[LAK on r2SCAN geometries] amorphous GaZnO_x (Ga/Zn = 1/5), Zn atom (bonded to 4 O at 1.93 to 2.02 Å), defect-free, quenched sample 7 (remark: such values missed their lab check; a learned potential made the glass; the sign means little, as η is near 1): ⁶⁷Zn NQCC (C_Q) = 17.2 MHz
[r²SCAN] amorphous InZnO_x (In/Zn = 1/5), Zn atom (bonded to 5 O; to 4 O without the defect; 2.91 Å from the defect) at an O vacancy (charge +2; the missing O was bonded to 4 Zn; nearest metals Zn at 1.7 Å, Zn at 2.4 Å, Zn at 2.7 Å, Zn at 2.9 Å and In at 3.1 Å) (remark: such values missed their lab check; a learned potential made the glass; includes a lasting rearrangement of the glass): ⁶⁷Zn NQCC (C_Q) = 14.3 MHz, asymmetry parameter of the nuclear quadrupole interaction = 0.50
[HSE06 on r2SCAN geometries] amorphous GaZnO_x (Ga/Zn = 1/1), Zn atom (neighbours O at 1.90, 1.97 and 2.05 Å; H at 1.65 Å; nearest metal Zn at 2.99 Å; 1.65 Å from the defect) at interstitial H (charge -1; as H on metal; nearest metals Zn at 1.6 Å, Zn at 1.8 Å, Ga at 2.8 Å, Zn at 2.9 Å and Zn at 2.9 Å) (remark: such values missed their lab check; a learned potential made the glass; usually not the lowest form at this charge): ⁶⁷Zn NQCC (C_Q) = 15.5 MHz, asymmetry parameter of the nuclear quadrupole interaction = 0.60
[LAK on r2SCAN geometries] amorphous InZnO_x (In/Zn = 1/2), Zn atom (bonded to 4 O and 1 H; to 5 O without the defect; 1.97 Å from the defect) at an O vacancy holding one H (charge +1; as H on metal; the missing O was bonded to 1 In and 3 Zn; nearest metals Zn at 1.7 Å, In at 1.9 Å, Zn at 2.2 Å, Zn at 2.7 Å and In at 3.3 Å) (remark: such values missed their lab check; a learned potential made the glass; the sign means little, as η is near 1): ⁶⁷Zn NQCC (C_Q) = 13.1 MHz